DFT results

Calculations on CHCHCHCHCHCH* dissociation to CHCHCHCHCHC* + H* at the (111) surface of nickel with rev-vdW-DF2 (remark: not checked against measurements) yield a reaction energy (each species adsorbed separately) of -0.02 eV.